[r²SCAN+rVV10] tetragonal Mn₂LaBSi₂ (space group P4/mmm, no. 123), neutral silicon-on-boron antisite (Si_B), 24-atom host supercell: density of states within about 0.4 eV of the Fermi energy = 0.428 states/eV per atom, near-EF spin polarization = -27.70 %, net magnetic moment of the simulation cell (spin only) = 20.57 μ_B, max. atomic spin moment ms = 2.819 μ_B
[r²SCAN] monoclinic NbAu₂Ag intermetallic (space group Cm, no. 8): density of states within about 0.4 eV of the Fermi energy = 0.569 states/eV per atom
[HISS] rhombohedral V₂Mo₂Al₃ intermetallic (space group R3̄m, no. 166): density of states within about 0.4 eV of the Fermi energy = 0.404 states/eV per atom
[rev-vdW-DF2] hexagonal vanadium sulfide V₃S₄ (space group P6₃/m, no. 176), boron-on-sulfur substitution (B_S) (6-fold site), 1-in-16 replacement: density of states within about 0.4 eV of the Fermi energy = 0.591 states/eV per atom